formula; symmetry; method; states at the Fermi level [per eV per atom]
Au4CaMgSn2; R-3m; r2SCAN; 0.30
CaZn8; I4/mmm; r2SCAN; 0.27
Al3Mg2Mn; Cmcm; r2SCAN; 0.30
Ni3Pd2W; Cmmm; r2SCAN; 0.55